## ZrIr (Cmcm), (100) top surface, current along [001], single crystal with fully diffuse surfaces
r²SCAN + a Boltzmann size-effect model results
remark: not checked against measurements; its bulk resistivity comes from a calculation that missed its lab check
resistivity of a 5 nm wide square wire at 295 K: 47.7 micro-ohm cm
resistivity of a 10 nm wide square wire at 295 K: 31.4 micro-ohm cm
resistivity of a 20 nm wide square wire at 295 K: 22.9 micro-ohm cm

## α-Ga2O3 (No. 167), N_O, charge -1, no free-carrier scattering, 1e20 defects/cm³
HSE06 (partly with r²SCAN force constants) + T-matrix and Boltzmann transport results
remark: the same calculation in r2SCAN missed its lab check on dopants that give free carriers; the defect's scattering is probably a little low
average phonon-defect scattering rate at 1.5 THz: 0.13 ns⁻¹
average phonon-defect scattering rate at 2 THz: 0.54 ns⁻¹
average phonon-defect scattering rate at 3 THz: 7.0 ns⁻¹
average phonon-defect scattering rate at 4 THz: 31 ns⁻¹
average phonon-defect scattering rate at 6 THz: 23 ns⁻¹
average phonon-defect scattering rate at 8 THz: 47 ns⁻¹

## supported Ni_4 cluster on Ru(0001) with a quarter-monolayer (2×2) adlayer of hcp-site O, lowest heaped or upright form
r²SCAN+rVV10 results
remark: the slab's magnetism may be an artefact
minimum Ni-Ni interatomic distance in the cluster: 2.27 angstrom
minimum distance to surface O atoms: 1.89 angstrom
Bader net charge on the supported cluster (positive = electron-deficient): 0.84 e
net Hirshfeld spin moment of the cluster: 2.9 μ_B
E_adh, frozen free-cluster reference (positive = bound): 7.92 eV

## neutral Ti atom interacting with a neutral Cs atom in vacuum, lowest electronic state found, relative to the separate atoms
scalar-relativistic r²SCAN results
remark: not checked against measurements
interaction energy at a separation of 0.3 Å: 7714.7 eV
interaction energy at a separation of 0.35 Å: 5217.5 eV
interaction energy at a separation of 0.4 Å: 3678.6 eV
interaction energy at a separation of 0.45 Å: 2681.3 eV
interaction energy at a separation of 0.5 Å: 1970.5 eV
interaction energy at a separation of 0.6 Å: 1085.1 eV

## gaseous IrF(NH2), name: amidofluoroiridium
ωB97M-V//ωB97X-D3(BJ) results
remark: a ground state's spin is unsure
Ir 6s character of the vertically ionized orbital: 48 %
Ir 5d character of the vertically ionized orbital: 44 %
N 2p character of the vertically ionized orbital: 4 %
rms radius of the hole orbital for vertical ionization: 1.4 angstrom

## gaseous BuPO3H2⁺, doublet, rearranged, cation of: butylphosphonic acid
ωB97X-D3(BJ) results
zero-point vibrational energy: 4.222 eV

## beta-Si3N4, V_N–Ge_Si pair, charge 0, spin 1/2, on the N site with 3 Si at a mean 1.73 Å, about Cs symmetry, nucleus: N with 2 Si at 1.72 Å and 1 Ge at 1.95 Å, 3.02 Å from the atom with the most spin
r²SCAN on HSE06 geometries results
C_Q(¹⁴N): -2.78 MHz
net unpaired spin inside the atomic Voronoi polyhedron: 0.041 electrons

## hydroxylated monoclinic HfO2(001), with 7.6 bridging OH per nm², band of the O-H stretch of hydrogen-bonded OH bonded to two Hf (the lower in wavenumber of 2 such; one mode per cell) at the reacting site after the step O-H* + HfCl4 → O-HfCl3* + HCl, 1.1 nm² cell
PBEsol results
remark: such values missed their lab check in r2SCAN+rVV10; the product may have lower forms
harmonic vibrational frequency: 2604 cm^-1